First-principles data

Crystal	Space group	Case	Functional	Substitution energy [eV]
N2PZr4	Cmcm	O atom occupying a N lattice site, 1 in 8	HSE06	-1.30